DFT results

Compound, Space group, Functional, Remark, K0 [GPa]
GaAlBP3, Imm2, GGA-PBEsol, -, 104
ordered Mg0.25Cd0.5Zn0.25S, P-42m, GGA-PBEsol, -, 65
BeZn2S3, Imm2, GGA-PBEsol, -, 85
BaAgBiS3, P2_1/m, GGA-PBEsol, -, 48
BaLa2YRu, P4/mmm, MACE-MPA-0 (machine-learned potential), -, 43
cubic perovskite BaSiO3, Pm-3m, AFQMC, -, 212
HfSnSe2Te2, C2/m, r2SCAN+D3(BJ), doubtful: it relaxed to a cell whose proportions differ from the given one's by over 8%, 25
CsScO2, P4/nmm, GGA-PBEsol, -, 47
YGeS, P4/nmm, PET-MAD-S 1.6 (machine-learned potential), -, 85
ordered Ta0.5Nb0.5WP2, P-6m2, PET-OMat-S (machine-learned potential), -, 207
ordered Cd0.8Hg0.2S0.8Te0.2, Imm2, PET-OMat-S (machine-learned potential), -, 48
B4NP2As, R3m, PET-OMat-S (machine-learned potential), -, 160
Be2Si2PBi3, C2, GGA-PBEsol, -, 60
TiMo2Al, F-43m, MACE-MPA-0 (machine-learned potential), -, 180
Hg7S4Te3, R3m, PET-OMat-S (machine-learned potential), -, 40
Y2Sc2AlN5, R3m, GGA-PBEsol, -, 196
W2Ti4C5Si, P3m1, PET-OMat-S (machine-learned potential), doubtful: the cell is unstable against strain in DFT, 223
ordered Mg0.5Zn0.25Cd0.25Te, Pm, GGA-PBEsol, -, 40
Sc2AlN3, P-3m1, r²SCAN, -, 228
In4GaPAs4, Imm2, BEEF-vdW, -, 49
Sr2PdO4, Cmmm, GGA-PBEsol, -, 95
Ti2Sn2PtS10, P-3m1, rVV10, -, 42
Ni4InSn7, Amm2, GGA-PBEsol, -, 102
Ba3Sr3As2PBr3, Cm, PET-MAD-S 1.6 (machine-learned potential), -, 28